{"formula": "C22H32S4", "sg": "P-1", "xc": "DD-PBE0", "calculated smallest direct gap [eV]": 4.123}
{"formula": "CaMg5Se6", "sg": "C2/m", "case": "+0.8% biaxial strain in the (100) plane", "xc": "hybrid DFT (HSE06)", "electron effective mass [m_e]": 0.34}